SevenNet-0 (machine-learned potential) run on orthorhombic PdNiSi (space group Amm2) (remark: doubtful: it relaxed to a cell whose proportions differ from the given one's by over 8%) finished: formation energy per atom = -0.57 eV per atom
PBE+D3 run on SnSiO4 (space group P-421m) (remark: doubtful: it includes the strain energy of another functional's geometry) finished: formation energy per atom = -1.98 eV per atom
PBE run on tetragonal Ti4AlSi3 (space group I4/mmm) finished: formation energy per atom = -0.50 eV per atom
PBE run on tetragonal Na4Ta2NbBiO12 (space group I4/mmm) finished: formation energy per atom = -2.20 eV per atom
PBE+D3(BJ) run on ZrSnS2Se2 (space group Cm), sheet, 1 layer finished: formation energy per atom = -0.83 eV per atom
RPBE run on orthorhombic Rb2S (space group Pnma) (remark: doubtful: it includes the strain energy of another functional's geometry) finished: formation energy per atom = -0.87 eV per atom; vs expt.: Rb2S (Fm-3m): formation enthalpy -361 kJ/mol (298 K)
PBEsol run on tetragonal HfGeSi2O8 (space group I-4m2) finished: formation energy per atom = -2.52 eV per atom
PBE run on wurtz-stannite MgCu2SiSe4 (remark: doubtful: it includes the strain energy of another functional's geometry) finished: formation energy per atom = -0.52 eV per atom